formula, space group, functional, result
In6ZnSb2, P-62m, r²SCAN+rVV10, CIELAB lightness L* 91; a* value 0.00; CIELAB b* 0.00; chroma in the CIE L*a*b* colour space 0.00
BiPt9Y2, P4/mmm, r2SCAN, DOS at the Fermi level (SOC included) 0.46 per eV per atom